Calculated properties

ordered In0.25Ga0.5Al0.25P (space group Cm)
functional: DFT (r2SCAN)
E_f: -0.5 eV/atom

SnPtS4 (space group C2/m), sheet, 1 layer
functional: hybrid DFT (HSE06)
CBM depth below vacuum: 4.6 eV

sulfur (space group Pm-3m)
functional: PET-OMat-S (machine-learned potential)
shear modulus (VRH average): 23.41 GPa
Hill-averaged Young's modulus: 64.65 GPa
c11: 136.0 GPa
c12: 67.24 GPa
c44: 18.02 GPa
Poisson's ratio (Hill): 0.381
lab value: S (Fddd): Young's modulus 19.4 GPa; S (amorphous, glassy): shear modulus 2.1 GPa (273 K), Poisson's ratio 0.379 (273 K)

NbZrCN (space group P3m1)
functional: SevenNet-l3i5 (machine-learned potential)
shear modulus (VRH average): 139.2 GPa
Hill-averaged Young's modulus: 358.1 GPa
c11: 454.3 GPa
c12: 190.6 GPa
c13: 184.9 GPa
c33: 491.6 GPa